Simulation summary

formula; case; theory; remark; result
CH3OH adsorbed on Mo(110) precovered with 8.9 Cl per nm²; 1.12 nm² cell; RPBE//rev-vdW-DF2; the same calculation in rev-vdW-DF2 missed its lab check on clean surfaces; E_ad (negative = bound) 0.13 eV
trisilylamine adsorbed on hydroxylated monoclinic HfO2(001), with 7.6 bridging OH per nm²; coverage 0.95 per nm², intact; ωB97M-V//r²SCAN+rVV10; not checked against measurements; energy of adsorption, negative when adsorption is favorable -1.03 eV
SiH4 adsorbed on Si-terminated tetragonal MoSi2(112) precovered with 16.9 F per nm²; 1.24 nm² cell; rev-vdW-DF2; "this method missed its lab check on clean surfaces; the surface itself rearranges; the layer has a lower arrangement that the search missed; may include a further rebuilding of the surface"; "E_ad (negative = bound) -0.23 eV; weakening of adsorption relative to the clean surface (positive if weaker) -0.01 eV"
Ru(tmm)(CO)3 adsorbed on Ru(10-15) precovered with 11.8 H per nm²; 1.69 nm² cell, tmm: trimethylenemethane; r²SCAN+rVV10//rev-vdW-DF2; "the same calculation in rev-vdW-DF2 missed its lab check on clean surfaces; a ligand is bound by another atom than usual"; E_ad (negative = bound) -4.13 eV
Co(CH2CHCH2)(CO)3/CoSi(100) adsorption system (Co/Si-terminated, precovered with 14.1 Si atoms nm⁻²); in-plane cell area 1.56 nm²; r²SCAN+rVV10//rev-vdW-DF2; "the same calculation in rev-vdW-DF2 missed its lab check on clean surfaces; the surface itself rearranges; the slab's lower magnetic state isn't used"; E_ad (negative = bound) -0.89 eV
Si2H6 adsorbed on fluorinated rutile SnO2(110) with 4.7 terminal and 4.7 bridging F per nm²; coverage 0.78 × 10¹⁴ cm⁻², molecular state; r²SCAN+rVV10; "not checked against measurements; the gap nearly closes, so it's sensitive to the cell and method; depends on the slab's thickness; at best metastable, as a reacted form is lower in r2SCAN+rVV10"; energy of adsorption, negative when adsorption is favorable -0.36 eV
AlH(CH3)2/RhAl(110) adsorption system (Al/Rh-terminated, precovered with 15.8 Rh atoms nm⁻²); in-plane cell area 1.01 nm²; r²SCAN+rVV10//rev-vdW-DF2; "the same calculation in rev-vdW-DF2 missed its lab check on clean surfaces; a bond is so stretched that an adsorbate may be little more than its pieces; a pose with a barely broken bond is lower; an adsorbed state may be short-lived; it may split as it lands"; "E_ad (negative = bound) -3.59 eV; weakening of adsorption relative to the clean surface (positive if weaker) -0.88 eV"
AlH3(N(CH3)3) adsorbed on Al/Ru-terminated RuAl(110); -; RPBE//rev-vdW-DF2; the same calculation in rev-vdW-DF2 missed its lab check; "E_ad (negative = bound) -2.74 eV; energy of formation from Al(s), CH4(g), NH3(g) and H2(g) 0.64 eV"